r2SCAN+rVV10 gives Fddd BaAu2P4(001) on P42/mnm TiO2(110) a work of separation of 0.68 J/m², a shortest distance across of 2.61 Å and an interface dipole of -2.54 eV. r2SCAN + SOC predicts that ZrMoO4 [I41/amd] has an orbital moments (spins along c, Mo) of -0.067 μB, an orbital moments (spins along c, O) of 0.002 μB, an orbital moments (spins along a, Mo) of -0.063 μB and an orbital moments (spins along a, O) of 0.002 μB.